Computed values

crystal & case & theory & remark & Al 2p3/2 binding energy shift relative to the substrate peak [eV] \\
\hline
amorphous Al2O3 with 7.2 OH per nm² & surface Al atom (bonded to 5 O, and to O of the adsorbate; 1.9 Å below the adsorbate-free surface's top heavy atom) beside intact adsorbed acetylacetone (enol), coverage 0.90 per nm² & PBEsol ΔSCF on r2SCAN+rVV10 geometries & one small patch, and a learned potential made the glass; the surface is metastable, as it has a lower form & 0.73 \\
pristine RuAl (110) facet & surface Al atom (bonded to 6 Ru and 2 Al, and to O of the adsorbate; level with the adsorbate-free surface's top heavy atom) beside reacted SOCl2 (split into OS (on Al and Ru) and 2 × Cl (on Al and Ru)), θ = 1.00 nm⁻² & PBEsol ΔSCF on r2SCAN+rVV10 geometries & its lab check passed, but had no case like this; other products may be lower & 0.62 \\